Calculated properties

Crystal & System & Method & Remark & Surface-normal component of the infrared intensity per cell [km/mol] \\
\hline
otherwise H-covered Si(001)-2×1 & band of the antisymmetric Si-H stretch of SiH3 bonded to Ge (2 modes per cell) at the reacting site after the step SiH4(g) → SiH3* + H* (at the two atoms of one dimer (bare Si and bare Ge)), 2.4 nm² cell & rev-vdW-DF2 & not checked against measurements; the product may have lower forms & 10 \\